Calculated properties

gas-phase silylation reaction RuCl2(CO)3 + SiH4 → Ru(SiH3)Cl(CO)3 + HCl by ωB97M-V//ωB97X-D3(BJ) (remark: not checked against measurements) → enthalpy of reaction at 298 K -35.3 kJ mol⁻¹, ΔGr at 1 bar and 100 °C -37.1 kJ mol⁻¹, ΔGr at 1 bar and 200 °C -37.3 kJ mol⁻¹, ΔGr at 1 bar and 300 °C -37.6 kJ mol⁻¹, ΔGr at 1 bar and 400 °C -37.9 kJ mol⁻¹
gas-phase reaction CH3N(CH3)CHCH2 → CH3N(CH2)CHCH2 + H by r2SCAN+rVV10//PBE0-D3(BJ) (remark: not checked against measurements) → reaction enthalpy at 298 K 356.6 kJ mol⁻¹
gas-phase reaction Mo(N(CH3)2)4 → Mo(N(CH3)2)3(CH3N) + CH3 by r2SCAN-D4//PBE0-D3(BJ) (remark: not checked against measurements) → reaction enthalpy at 298 K 140.1 kJ mol⁻¹
the gas-phase reaction Al(NEtMe)3 + HF → AlF(NEtMe)2 + HNEtMe by ωB97M-V//PBE0-D3(BJ) (remark: not checked against measurements) → reaction enthalpy at 298 K -107.3 kJ mol⁻¹, ΔG (298 K, 1 bar) -119 kJ mol⁻¹, ΔG (500 K, 1 bar) -128 kJ mol⁻¹, ΔG (700 K, 1 bar) -137 kJ mol⁻¹